DFT results

crystal	symmetry	method	result
NiAsO$_3$	No. 1	r2SCAN+U	electron density of states mass 6.2 m_e; effective density of conduction states at 300 K 3.9e+20 per cm³; distance to the next conduction band of its spin 0.14 eV; hole mass 2.2 m_e; hole density of states mass 2.8 m_e; effective density of valence states at 300 K 1.2e+20 per cm³
K2MnU3O12	R-3m	r2SCAN+U	electron density of states mass 6.6 m_e; effective density of conduction states at 300 K 4.2e+20 per cm³; distance to the next conduction band of its spin 0.02 eV; hole mass 3.4 m_e; hole density of states mass 7.9 m_e; effective density of valence states at 300 K 5.5e+20 per cm³
magnesium platinum oxide Mg$_2$Pt$_3$O$_8$	No. 166	DFT (r2SCAN)	electron density of states mass 3.1 m_e; effective density of conduction states at 300 K 1.4e+20 per cm³; distance to the next conduction band 0.38 eV; hole mass 2.7 m_e; hole density of states mass 8.6 m_e; effective density of valence states at 300 K 6.3e+20 per cm³
calcium gold fluoride CaAu$_2$F$_{12}$	No. 115	r2SCAN+rVV10	electron density of states mass 2.8 m_e; effective density of conduction states at 300 K 1.1e+20 per cm³; distance to the next conduction band 0.00 eV; hole mass 4.5 m_e; hole density of states mass 10 m_e; effective density of valence states at 300 K 8.3e+20 per cm³
NbBr$_3$Cl	No. 12	r2SCAN+rVV10	electron density of states mass 2.7 m_e; effective density of conduction states at 300 K 1.1e+20 per cm³; distance to the next conduction band 0.42 eV; hole mass 14 m_e; hole density of states mass 19 m_e; effective density of valence states at 300 K 2.1e+21 per cm³
Ag$_2$Nb$_4$O$_7$(SeO$_3$)$_4$	No. 2	DFT (r2SCAN)	electron density of states mass 1.5 m_e; effective density of conduction states at 300 K 4.8e+19 per cm³; distance to the next conduction band 0.26 eV; hole mass 11 m_e; hole density of states mass 6.6 m_e; effective density of valence states at 300 K 4.3e+20 per cm³
cesium potassium manganese fluoride CsKMnF$_4$	No. 107	r2SCAN+U	electron density of states mass 0.50 m_e; effective density of conduction states at 300 K 8.9e+18 per cm³; distance to the next conduction band of its spin 1.44 eV; hole mass 42 m_e; hole density of states mass 26 m_e; effective density of valence states at 300 K 3.4e+21 per cm³
orthorhombic Li₂US₄	Imma, no. 74	DFT (r2SCAN)	electron density of states mass 13 m_e; effective density of conduction states at 300 K 1.1e+21 per cm³; distance to the next conduction band 0.00 eV; hole mass 1.6 m_e; hole density of states mass 2.9 m_e; effective density of valence states at 300 K 1.2e+20 per cm³
Hg3AsSe4I	P63mc	r2SCAN+rVV10	electron density of states mass 0.41 m_e; effective density of conduction states at 300 K 6.6e+18 per cm³; distance to the next conduction band 0.37 eV; hole mass 1.4 m_e; hole density of states mass 5.6 m_e; effective density of valence states at 300 K 3.3e+20 per cm³
ZnGa$_2$Po$_4$	No. 111	r2SCAN+rVV10	electron density of states mass 0.044 m_e; effective density of conduction states at 300 K 2.3e+17 per cm³; distance to the next conduction band 0.41 eV; hole mass 0.51 m_e; hole density of states mass 1.9 m_e; effective density of valence states at 300 K 6.7e+19 per cm³
HfZr$_2$Ni$_4$Bi$_4$ intermetallic	No. 121	DFT (r2SCAN)	electron density of states mass 0.39 m_e; effective density of conduction states at 300 K 6.2e+18 per cm³; distance to the next conduction band 0.09 eV; hole mass 0.72 m_e; hole density of states mass 2.1 m_e; effective density of valence states at 300 K 7.4e+19 per cm³
chalcopyrite Ga$_{0.5}$Al$_{0.5}$As	-	DFT (r2SCAN)	electron density of states mass 1.1 m_e; effective density of conduction states at 300 K 2.7e+19 per cm³; distance to the next conduction band 0.00 eV; hole mass 0.45 m_e; hole density of states mass 1.5 m_e; effective density of valence states at 300 K 4.4e+19 per cm³
RbAgYBr6	C2	r2SCAN+rVV10	electron density of states mass 13 m_e; effective density of conduction states at 300 K 1.2e+21 per cm³; distance to the next conduction band of its spin 3.65 eV; hole mass 7.2 m_e; hole density of states mass 6.1 m_e; effective density of valence states at 300 K 3.8e+20 per cm³
manganese vanadium oxide Mn$_2$V$_3$O$_8$	No. 12	r2SCAN+U	electron density of states mass 8.3 m_e; effective density of conduction states at 300 K 6e+20 per cm³; distance to the next conduction band of its spin 0.22 eV; hole mass 5.1 m_e; hole density of states mass 7.8 m_e; effective density of valence states at 300 K 5.5e+20 per cm³
LiNbO3-type lead nickelate	-	r2SCAN+U	electron density of states mass 0.27 m_e; effective density of conduction states at 300 K 3.4e+18 per cm³; distance to the next conduction band of its spin 2.59 eV; hole mass 4.2 m_e; hole density of states mass 9.8 m_e; effective density of valence states at 300 K 7.7e+20 per cm³
barium silver hafnium sulfide BaAg$_2$HfS$_4$	No. 23	r2SCAN+rVV10	electron density of states mass 1.6 m_e; effective density of conduction states at 300 K 5e+19 per cm³; distance to the next conduction band 0.38 eV; hole mass 0.44 m_e; hole density of states mass 0.44 m_e; effective density of valence states at 300 K 7.2e+18 per cm³